Q: What does LDA give for Mg2 Pd5 Pt7 Sc2 (I-42m)?
A: The density of states within about 0.4 eV of the Fermi level is 0.806 states/eV per atom.

Task: estimate the PBEsol result for a (010)-cut slab of Sc1 Zn3 Zr1 (about 13 Å thick (on the ordered crystal's own axes), with Er for the outermost Sc).
Answer: net magnetic moment 0.50 μB/atom

Task: estimate the LDA result for NiAuSn6 (C2/m).
Answer: density of states within about 0.4 eV of the Fermi level 0.504 states/eV per atom

Q: What does r2SCAN give for an atomically thin sheet of Se6 Sn1 V1 Zr1 (Cm) (2 layers)?
A: The net magnetic moment is 0.12 μB/atom.